Simulation summary

PBEsol gives Ba4LaNd3N4 (No. 107) a density of states N(E) averaged over approximately EF ± 0.4 eV of 1.848 states/eV per atom, a spin polarization around the Fermi energy of 70.14 % and a largest local spin magnetic moment μ_spin of 2.886 μB.